crystal	space group	method	calculated Eg^dir [eV]
SrHf(BO3)2	R-3	HSE06	7.19